A Zn atom (neighbours O at 1.85, 1.92 and 1.94 Å; nearest metal Ga at 2.90 Å; 2.46 Å from the defect) at an O vacancy (charge +2; the missing O was bonded to 3 In and 1 Zn; nearest metals In at 2.3 Å, In at 2.3 Å, Zn at 2.5 Å, In at 2.5 Å and Ga at 3.4 Å) in amorphous In-Ga-Zn-O (In:Ga:Zn = 3:2:1) was studied in r2SCAN meta-GGA (remark: such values missed their lab check; a learned potential made the glass; includes a lasting rearrangement of the glass), where its QCC C_Q for Zn-67 equals 48.1 MHz and its ηQ equals 0.36.

Within r2SCAN meta-GGA, a Zn atom (bonded to 3 O; to 4 O without the defect; 1.98 Å from the defect) at an O vacancy holding one H (charge -1; as H on metal; the missing O was bonded to 1 In and 3 Zn; nearest metals In at 1.6 Å, Zn at 2.0 Å, Zn at 2.0 Å, Zn at 2.2 Å and Zn at 3.1 Å) in amorphous In-Ga-Zn-O (In:Ga:Zn = 2:1:3) (remark: such values missed their lab check; a learned potential made the glass; it may ionize in a larger cell; metals trap two of the electrons, and in HSE06 such forms are almost never as stable as charge +1) is found to have a QCC C_Q for Zn-67 of -11.8 MHz and a ηQ of 0.76.

Within LAK on r2SCAN geometries, a Zn atom (bonded to 4 O; 3.91 Å from the defect) (the lower in coupling of 2 such) at an O vacancy (charge +2; the missing O was bonded to 1 Ga and 3 Zn; nearest metals Ga at 2.1 Å, Zn at 2.3 Å, Zn at 2.4 Å, Zn at 2.5 Å and Zn at 3.2 Å) in non-crystalline Ga-Zn oxide of metal composition Ga:Zn = 1:2 (remark: such values missed their lab check; a learned potential made the glass) is found to have a QCC C_Q for Zn-67 of -9.3 MHz.

A Zn atom (bonded to 4 O at 1.88 to 1.97 Å) in amorphous In-Ga-Zn-O (In:Ga:Zn = 1:4:1) (defect-free, quenched sample 7) was studied in r2SCAN with semicore states (remark: such values missed their lab check; a learned potential made the glass), where its QCC C_Q for Zn-67 equals 14.9 MHz.

Within r2SCAN meta-GGA, a Zn atom (with a share of the trapped electrons; neighbours O at 1.94, 1.99 and 2.01 Å; nearest metal In at 2.61 Å; 2.53 Å from the defect) at an O vacancy holding one H (charge -1; as H on metal; the missing O was bonded to 1 Ga and 2 Zn; nearest metals Ga at 1.8 Å, Zn at 1.9 Å, Zn at 2.5 Å, Ga at 2.9 Å and Zn at 3.4 Å) in amorphous In-Ga-Zn-O (In:Ga:Zn = 1:3:6) (remark: such values missed their lab check; a learned potential made the glass; it may ionize in a larger cell; metals trap two of the electrons, and in HSE06 such forms are almost never as stable as charge +1) is found to have a QCC C_Q for Zn-67 of -19.1 MHz and a ηQ of 0.76.

Within r2SCAN meta-GGA, a Zn atom (with a share of the trapped electrons; neighbours O at 1.94, 2.08 and 2.11 Å; nearest metal Zn at 2.45 Å; 2.38 Å from the defect) at interstitial H (charge -1; as a hydroxyl; nearest metals Zn at 2.4 Å, Zn at 2.4 Å, Zn at 2.7 Å, Zn at 2.8 Å and Zn at 2.9 Å) in non-crystalline In-Zn oxide of metal composition In:Zn = 1:3 (remark: such values missed their lab check; a learned potential made the glass; it may ionize in a larger cell; metals trap two of the electrons, and in HSE06 such forms are almost never as stable as charge +1; includes a lasting rearrangement of the glass) is found to have a QCC C_Q for Zn-67 of -22.2 MHz and a ηQ of 0.75.

A Zn atom (bonded to 4 O; 3.77 Å from the defect) at an O vacancy (charge +2; the missing O was bonded to 1 In and 3 Zn; nearest metals Zn at 1.7 Å, Zn at 1.9 Å, Zn at 2.5 Å, In at 2.7 Å and Zn at 3.3 Å) in amorphous In-Zn oxide (In:Zn = 1:5) was studied in HSE06 on r2SCAN geometries (remark: such values missed their lab check; a learned potential made the glass; includes a lasting rearrangement of the glass), where its QCC C_Q for Zn-67 equals -23.1 MHz.

Within HSE06 on r2SCAN geometries, a Zn atom (bonded to 4 O; 3.48 Å from the defect) at interstitial H (charge +1; as a hydroxyl; nearest metals Ga at 2.4 Å, Zn at 2.7 Å, Ga at 2.8 Å, Zn at 2.8 Å and Ga at 3.4 Å) in non-crystalline Ga-Zn oxide of metal composition Ga:Zn = 1:1 (remark: such values missed their lab check; a learned potential made the glass) is found to have a QCC C_Q for Zn-67 of -11.8 MHz.